Computed values

* monoclinic In₃AsSe₃ (Cm), self-trapped hole polaron: r2SCAN+rVV10 polaron self-trapping energy 0.15 eV, level position above the VBM 0.67 eV, structural distortion energy ΔE_dist 0.52 eV
* orthorhombic U₃Ni₄Si₄(011) slab (Immm), top layer U, then Ni and Si and, on the other side, top layer Ni, then Si: DFT (r2SCAN) average surface formation energy 1.88 J m-2, mean tensile surface stress averaged over in-plane directions 0.9 N/m
* hexagonal Y₃Mg₃PdGa₂(0001) slab (P6̄2m), top layer Y₃Pd, then Mg₃Ga₂: DFT (r2SCAN) E_vac − EF 3.17 eV
* orthorhombic Th₃In₅(110) slab (Cmcm), top layer In, then Th: DFT (r2SCAN) outward shift δz of outer In atoms with respect to mid-slab -0.35 Å
* monoclinic FePtTe₄ (P2/m): r2SCAN+rVV10 calculated Eg^SOC 0.00 eV
* Pd5InSe (P4/mmm), neutral Se vacancy, Se-rich: DFT (r2SCAN) formation energy before geometry optimization 1.93 eV, change in total magnetic moment 0.0 μB
* monoclinic MnGa₂F₆(110) slab (C2/c), top layer MnF, then 2 F, from the bulk band edges: r2SCAN+U conduction band minimum below the vacuum level 2.02 eV
* triclinic Ge₇Si₂₅(010) slab (P1), top layer Ge₂Si₆, then GeSi₇, from the bulk band edges: hybrid DFT (HSE06) conduction band minimum below the vacuum level 3.92 eV
* monoclinic Ga₂O₃, Ge_Ga-C_O pair: PBE0 (remark: C_O–Ge_Ga(+5) may not be converged; the host may rearrange around C_O–Ge_Ga(+5)) association energy (positive = bound) for (C_O–Ge_Ga)[5+] formed from C_O[4+] + Ge_Ga[+] -1.61 eV
* orthorhombic Cu₂TiS₄(011) slab (Imma), top layer half a layer of Cu, then Cu and S: DFT (r2SCAN) surface formation energy 0.50 J m-2
* orthorhombic CaYRh₂Ga(101) slab (Imm2), top layer half a layer of Ga, then Y: DFT (r2SCAN) E_vac − EF 3.27 eV
* monoclinic GaV₂O₆(010) slab (Cm), top layer GaV₂O₆, then GaV₂O₆, from the bulk band edges: r2SCAN+U valence band maximum below the vacuum level 5.49 eV